Computed values

| compound | case | theory | result |
|---|---|---|---|
| INT2 for Ga–As cleavage by HF in the GaAs cluster model Ga(OH)2(H2O)-AsH2 in aqueous solution | 2 further explicit waters, etchant at 1 mol/L, a path on which the metal first binds the new group; at this point: with the bond whole and a new group other than water on the metal | B3LYP-D4/C-PCM | Ga-As distance (bond to the leaving group) 2.799 Å; Ga-F distance (new bond) 1.840 Å; angle between the new bond and the bond to the leaving group 86 degrees |
| the second transition state in the aqueous cleavage of the Ga-As bond of GaCl2(H2O)-AsH2 (a cluster model of GaAs) by water | 3 further explicit waters, in pure water, hydrolysis; at this point: Ga-As breaks | B3LYP-D4/C-PCM | Ga-As distance (bond to the leaving group) 3.121 Å; magnitude of the imaginary frequency 52 cm-1 |